compound	symmetry	case	theory	bulk elastic modulus [GPa]
CsRb3F4	Pm-3m	-	PET-OMAD-S (machine-learned potential)	27
AlRhRuW	P4mm, tetragonal	-	PET-OMat-S (machine-learned potential)	238
rock-salt scandium arsenide	-	-	PBEsol	93
BeZnSeTe	P3m1	-1.5% biaxial strain in the (0001) plane	PBEsol	69
zinc germanium nitride	R-3m, rhombohedral	(0001)-plane biaxial strain: +1.2%	PBEsol	198
CMoTi	I41md, tetragonal	-	PBEsol	210
TiTaCu2	Pmmm	-	PBEsol	167
TiW2	I4/mmm, tetragonal	-	PET-OMAD-S (machine-learned potential)	207
MgCdSe2	R-3m	-	PBEsol	68
CHfOTi	P4/mmm, tetragonal	-	PBEsol	255
BGaP2	P3m1, trigonal	-	PET-MAD-S 1.6 (machine-learned potential)	112
AgCu3O2	R-3m, rhombohedral	-	PBEsol	89
AgAl3	P4/mmm, tetragonal	-	PET-OMAD-S (machine-learned potential)	90
CHfN3Ti3	P4mm, tetragonal	-	SevenNet-l3i5 (machine-learned potential)	276
C15 Ir2La	-	-	PET-OMAD-S (machine-learned potential)	174
CaO8SrW2	I-4, tetragonal	-	PBEsol	76